Calculations on Rh3Zn in C2/m with r²SCAN yield an avg. Bader charge (Rh) of -0.16 e and an avg. Bader charge (Zn) of 0.48 e.

With HSE, we obtain for Ca2AgSbO6 in P21/m a calculated VBM–CBM gap of 1.75 eV.

Calculations on KBaHI2 in P4/nmm with r²SCAN+rVV10 yield an average Bader volume per K atom of 21.9 Å^3, an average Bader volume per Ba atom of 28.0 Å^3, an average Bader volume per H atom of 12.4 Å^3 and an average Bader volume per I atom of 54.0 Å^3.

Calculations on LiHgI3 in Cmc21 with r²SCAN+rVV10 shifted to the HSE06 gap yield a n_a(589 nm) of 2.31, a refractive index n_b at 589 nm of 2.32 and a c-axis refractive index at 589 nm of 2.52.